Simulation summary

Within a learned potential, on a structure that the potential relaxed and DFT didn't, Al10ZnSc3BaSi2 [P4/mmm, no. 123] is found to have an equilibrium volume V0 from ML force field relaxation only (no DFT relaxation) of 18.42 Å^3/atom, a formation energy from a machine-learning potential on its own relaxed structure without DFT relaxation of -0.364 eV per atom and a ML-potential decomposition energy (negative if stable, structure relaxed by the potential and not by DFT) of 67 meV atom⁻¹.
Within a learned potential, on a structure that the potential relaxed and DFT didn't, FeLiCO3F [Pnma, no. 62] is found to have an equilibrium volume V0 from ML force field relaxation only (no DFT relaxation) of 10.39 Å^3/atom, a formation energy from a machine-learning potential on its own relaxed structure without DFT relaxation of -1.905 eV per atom and a ML-potential decomposition energy (negative if stable, structure relaxed by the potential and not by DFT) of 168 meV atom⁻¹.
Within a learned potential, on a structure that the potential relaxed and DFT didn't, Zr6ON2 [P-31m, no. 162] is found to have an equilibrium volume V0 from ML force field relaxation only (no DFT relaxation) of 15.95 Å^3/atom, a formation energy from a machine-learning potential on its own relaxed structure without DFT relaxation of -1.522 eV per atom and a ML-potential decomposition energy (negative if stable, structure relaxed by the potential and not by DFT) of 43 meV atom⁻¹.
Be2Ni6Zr3 [Im-3m, no. 229] was studied in a learned potential, on a structure that the potential relaxed and DFT didn't, where its equilibrium volume V0 from ML force field relaxation only (no DFT relaxation) equals 13.06 Å^3/atom, its formation energy from a machine-learning potential on its own relaxed structure without DFT relaxation equals -0.448 eV per atom and its ML-potential decomposition energy (negative if stable, structure relaxed by the potential and not by DFT) equals 6 meV atom⁻¹.